Calculated properties

| Compound | Space group | System | Theory | Remark | Result |
|---|---|---|---|---|---|
| TiPdAu | I4mm | - | r2SCAN | - | electronic DOS in a window of about ±0.2 eV centered on the Fermi energy 0.467 states/eV per atom; average Fermi velocity 4.014 10⁵ m/s |
| CuNi2Mo | P4/mmm | (1 1 0) facet, 7.3 Å thick film | r2SCAN | doubtful | electronic DOS in a window of about ±0.2 eV centered on the Fermi energy 0.821 states/eV per atom |
| La2O | P4/mmm | (110) surface, 7.7 Å film | PBEsol | doubtful | electronic DOS in a window of about ±0.2 eV centered on the Fermi energy 0.740 states/eV per atom |
| Po | R-3m | - | PBEsol | - | electronic DOS in a window of about ±0.2 eV centered on the Fermi energy 0.571 states/eV per atom; average Fermi velocity 15.85 10⁵ m/s |
| RhCaSiN | P4/nmm | - | r2SCAN | - | electronic DOS in a window of about ±0.2 eV centered on the Fermi energy 0.161 states/eV per atom |
| MnTaTi2 | P4/mmm | - | r2SCAN | - | electronic DOS in a window of about ±0.2 eV centered on the Fermi energy 0.816 states/eV per atom; average Fermi velocity 3.608 10⁵ m/s |
| Zn5Pd | - | (010)-oriented film, thickness ≈ 12 Å, Cd substituted for the outermost Zn | HSE06 | - | electronic DOS in a window of about ±0.2 eV centered on the Fermi energy 0.236 states/eV per atom |
| InAuZr | P63/mmc | (11-20) facet, 4.8 Å thick film | PBEsol | - | electronic DOS in a window of about ±0.2 eV centered on the Fermi energy 1.141 states/eV per atom |
| NiPtFe | C2 | (0 0 1) facet, 10.6 Å thick film | HSE03 | doubtful: the run may have ended in a false, metastable or unconverged electronic or spin state | electronic DOS in a window of about ±0.2 eV centered on the Fermi energy 0.377 states/eV per atom; degree of spin polarisation around EF -29.59 %; maximum atom-resolved spin moment 3.592 μB |
| Ru7Mo | P-6m2 | (11-20) facet, 4.1 Å thick film | r2SCAN+SOC | - | electronic DOS in a window of about ±0.2 eV centered on the Fermi energy 1.126 states/eV per atom |
| Pd2Ti3 | P4/mmm | (1 0 1) facet, 8.4 Å thick film | r2SCAN | - | electronic DOS in a window of about ±0.2 eV centered on the Fermi energy 0.893 states/eV per atom; degree of spin polarisation around EF 28.46 %; maximum atom-resolved spin moment 1.303 μB |
| ZnCuMg4 | I422 | - | HSE12s | doubtful | electronic DOS in a window of about ±0.2 eV centered on the Fermi energy 0.263 states/eV per atom |